{"compound": "h-BN", "space_group": "P6_3/mmc, hexagonal", "system": "substitutional Co on the B site", "method": "r²SCAN+rVV10, against HSE06's band edges", "position of the defect's donor level below E_CBM [eV]": 4.00, "acceptor level above the VBM [eV]": 3.00, "min(ET − EV, EC − ET) for the deepest defect level [eV]": 2.52, "peak emission energy Eem of the defect [eV]": 3.58, "classical energy barrier to non-radiative capture at the defect [eV]": 7.76}